Calculated properties

## SrCuFeO3 (P4/nmm)
r²SCAN+U results
largest atomic moment: 3.71 μB
magnetisation: 0.00 T
lead of parallel spins over the best other order: -158.7 meV per magnetic atom

## RuTiO4 (Pmn2_1, orthorhombic), transition: Néel
HSE06 fit to orders results
Curie-Weiss temperature by the fit to orders in HSE06: -799 K

## Y5In3 (P63/mcm)
r2SCAN meta-GGA results
density: 5.56 g/cm³
energy above competing phases: 21 meV/atom
cohesive energy: 4.01 eV/atom
states at Fermi level: 1.19 per eV per atom

## NbBiSb2Te6 (P312, trigonal)
r²SCAN+rVV10 results
theoretical band gap: 0.00 eV